First-principles data

Formula & Case & Method & Remark & WF [eV] & experiment \\
\hline
(10-11)-oriented alpha-zirconium surface & 4.9 Å thick film & DFT-r2SCAN & doubtful: the cells may differ in a second way, such as a distortion that only some of them made, so their differences needn't come from the stated change & 3.86 & Zr (P63/mmc): work function 4.09 eV \\